[r2SCAN+rVV10] Cl-substituted a-HfO2, 3.3 of the initial 6.7 OH per nm² exchanged for Cl, 1.20 nm² cell (remark: a rebuilt layer, which a real surface needn't reach; from a provisional projection; one patch of a glass that a learned potential made): ICOHP(Cl-Hf), mean for added Cl bonded to 1 Hf = -4.23 eV, ICOBI-derived mean bond order of Cl–Hf bonds formed by added Cl having 1 Hf in the first coordination shell = 0.68